Simulation summary

The initial uptake of bis(ethylcyclopentadienyl)ruthenium after the inhibitor (dimethylamino)trimethylsilane (100 Pa; a layer with a one-molecule gap in each cell wherever it stays) on bare Ru(0001) versus 4H-SiC(0001), with one H on each top Si atom (precursor pressure of 10 Pa) was studied in transition-state theory on rev-vdW-DF2//r2SCAN+rVV10 (no better than guessing on published processes) (remark: this method missed its lab check on sticking probabilities; first steps on ideal surfaces, not a film's selectivity; this approach missed its lab check on selectivity; uptake on H-terminated SiC is rough; uptake on Ru(0001) may be too high), where its log10 of the uptake rate on Ru(0001) over that on H-terminated SiC (150 °C) equals 37.3, its log10 of the uptake rate on Ru(0001) over that on H-terminated SiC (250 °C) equals 31.0 and its log10 of the uptake rate on Ru(0001) over that on H-terminated SiC (350 °C) equals 26.7.